| compound | symmetry | case | theory | remark | result |
|---|---|---|---|---|---|
| the transition state in the aqueous cleavage of the Ta-N bond of TaO(OH)2-NHTaO(OH)2 (a cluster model of the oxidised surface of a nitride of Ta) by OH⁻ | - | 3 further explicit waters, etchant at 1 mol/L, hydrolysis; at this point: Ta-N breaks | ωB97M-V/SMD//B3LYP-D4 | - | Wiberg bond index of the Ta–N bond to the leaving group 0.05; central Ta atomic charge (IAO) 1.89 e; IAO charge on the leaving N -0.93 e |
| cubic germanium | Fd-3m, no. 227 | substitutional Si on the Ge site at the 90° Shockley partial dislocation, Burgers vector 1/6⟨112⟩, line along ⟨110⟩, glide plane (111), core structure: glide set, with the double-period reconstruction, one defect per 16.1 Å of line | DFT-r2SCAN | - | distance between silicon and its closest atom in the bulk, charge 0 2.42 Å; Lowdin charge of Si, bulk defect in charge state 0 0.13 e; defect-induced volume change upon relaxation in the bulk, charge 0 -3.3 Å3 |
| amorphous Ga2O3 | - | O atom (neighbours Ga at 1.77 Å (which has 4 O), Ga at 1.89 Å (5 O), Ga at 1.96 Å (3 O); 3.34 Å from the defect) at an O vacancy holding one H (charge -1; as H on metal; the missing O was bonded to 3 Ga; nearest metals Ga at 1.7 Å, Ga at 1.9 Å, Ga at 2.3 Å, Ga at 3.4 Å and Ga at 3.6 Å) | HSE06 on r2SCAN geometries | such values missed their lab check; a learned potential made the glass; metals trap two of the electrons, and in HSE06 such forms are almost never as stable as charge +1 | ¹⁷O quadrupolar coupling constant C_Q 4.89 MHz; asymmetry parameter of the nuclear quadrupole interaction 0.50 |
| interstitial H near the a-Al2O3/a-In3GaZn2O8 interface | - | within amorphous In3GaZn2O8, 0.5 Å off interface 1, attached to 1 O in charge state q = +1, to 1 Ga and 1 Zn in charge state q = -1 | HISS | one site in one model; a metastable level in HSE06; the same calculation in HSE06 missed its lab check | Et − Ev (0/-1), a-In3GaZn2O8 2.56 eV |
| neutral He atom interacting with a neutral Hf atom in vacuum | - | lowest electronic state found, relative to the separated-atom limit | scalar-relativistic CCSD(T) | not checked against measurements | interaction energy at a separation of 0.35 Å 654.9 eV; interaction energy at a separation of 0.4 Å 462.6 eV; interaction energy at a separation of 0.45 Å 333.6 eV; interaction energy at a separation of 0.5 Å 244.6 eV |
| alpha-quartz germania | - | nearest-neighbor v(O)–v(O) pair, charge-state-specific ground-state geometry | DD-r2SCAN | its two charges lie on unlike sites or axes; not checked against measurements | E(0/−1) - E_VBM 6.67 eV; ∂(ε(0/-1) − E_VBM)/∂P 55 meV/GPa; ∂(E_CBM − ε(0/-1))/∂P -7 meV/GPa |
| bixbyite In2O3 | Ia-3 | C on O's site next to a vacancy of O, charge 0, C1 symmetry | RPBE at r2SCAN's lattice | the defect has a further local mode, which wasn't calculated | average distance between the defect C atom and 3 neighboring In atoms 2.119 Å |
| α-cristobalite SiO2(101) terminated by 4.9 non-geminal single silanol groups per nm² | - | reaction O-MoCl4* + HCOOH → O-MoCl3(O2CH)* + HCl (co-reactant's ligand exchange; following O-H* + MoCl5 → O-MoCl4* + HCl; the grafted Mo is bonded to one O of the surface), A = 1.63 nm² per surface cell | r2SCAN+rVV10 | not checked against measurements; includes a rearrangement after desorption | E_des (product) 0.07 eV |
| polar o-phase (Pca21) ZrO2 (001) film with 3 layers of metal ions and vacuum on both sides | - | bare slab, polar direction along c, face labels follow the polarization of the bulk-truncated structure | HSE06 on r2SCAN+rVV10 geometries | not checked against measurements | polymorph energy of the bulk from which the slab was cut, measured from the monoclinic (P21/c) bulk 62.7 meV per cation |
| Σ7 (111) twist grain boundary in diamond-cubic C | - | - | DFT-r2SCAN | - | minimum C-C distance 1.44 Å |
| amorphous In-Zn oxide (In:Zn = 2:1) | - | O atom (bonded to 3 In and 1 Zn; 3.93 Å from the defect) at an O vacancy (charge +2; the missing O was bonded to 1 In and 3 Zn; nearest metals Zn at 2.0 Å, Zn at 2.0 Å, Zn at 2.3 Å, In at 2.7 Å and In at 3.3 Å) | HSE06 on r2SCAN geometries | such values missed their lab check; a learned potential made the glass | ¹⁷O quadrupolar coupling constant C_Q -3.03 MHz |
| the gas-phase dissociative ionization e⁻ + YH(OEt)2 → Y(OEt)2⁺ + H + 2 e⁻ | - | - | ωB97M-V//ωB97X-D3(BJ) | not checked against measurements | 0 K thermochemical threshold energy 8.36 eV |